Ni solute atom in the Σ7 (321)/[-111] symmetric tilt GB in face-centred cubic Cu, one solute per 0.96 nm² of boundary area | r²SCAN (remark: this method missed its lab check) | minimum segregation energy over all sites, relative to a substitutional site in bulk Cu (negative if bound) 0.01 eV